First-principles data

| Crystal | Symmetry | Case | Theory | Remark | Result |
|---|---|---|---|---|---|
| monoclinic hafnium oxide | P2_1/c, #14 | C_O-Zr_Hf associate, charge +1, spin 1/2, on the O site with 3 Hf at a mean 2.08 Å, about C1 symmetry, nucleus: O with 3 Hf at 2.04 to 2.10 Å, 2.75 Å from the atom with the most spin | r2SCAN on HSE06 geometries | in a test radical the isotropic part was over 25% off the all-electron value | ¹⁷O isotropic hyperfine coupling constant -12.6 MHz; ¹⁷O dipolar hyperfine coupling T (A∥ = a_iso + 2T) -4.72 MHz |
| corundum (alumina) | - | Ca_Al, charge +2, spin 3/2, about C3 symmetry, nucleus: O with 3 Al at 1.87 to 1.95 Å, 1 O at 2.14 Å and 1 Ca at 2.16 Å, 2.14 Å from the atom with the most spin, mean of 3 alike | DD-PBE0 on HSE06 geometries | the ground state is unsure | ¹⁷O isotropic hyperfine coupling constant -23.4 MHz; ¹⁷O dipolar hyperfine coupling T (A∥ = a_iso + 2T) -25.3 MHz; ¹⁷O quadrupole coupling constant -7.40 MHz; net unpaired spin inside the atomic Voronoi polyhedron 0.453 electrons |
| HfZrO4 | Pc | W on Hf's site next to a vacancy of O, polar orthorhombic phase, Hf and Zr in alternate (001) planes, charge +1, spin 1/2, on the O site with 2 Hf and 2 Zr at a mean 2.19 Å, about C1 symmetry, nucleus: O with 1 W at 1.94 Å, 1 Hf at 2.19 Å and 1 Zr at 2.21 Å, 1.94 Å from the atom with the most spin | HSE06 | - | ¹⁷O isotropic hyperfine coupling constant -0.16 MHz; ¹⁷O dipolar hyperfine coupling T (A∥ = a_iso + 2T) -7.44 MHz; ¹⁷O quadrupole coupling constant 3.07 MHz; quadrupole asymmetry parameter 0.38; net unpaired spin inside the atomic Voronoi polyhedron 0.052 electrons; PAW-sphere p spin population of the atom 0.017 electrons |
| monoclinic ZrO2 | P21/c | Al on Zr's site next to interstitial F, charge -1, spin 1/2, about C1 symmetry, nucleus: O with 1 O at 2.07 Å and 3 Zr at 2.09 to 2.18 Å, 2.07 Å from the atom with the most spin | PBEsol on HSE06 geometries | this charge is never the stable one | ¹⁷O isotropic hyperfine coupling constant -35.4 MHz; ¹⁷O dipolar hyperfine coupling T (A∥ = a_iso + 2T) -57.3 MHz; ¹⁷O quadrupole coupling constant -4.00 MHz; net unpaired spin inside the atomic Voronoi polyhedron 0.358 electrons |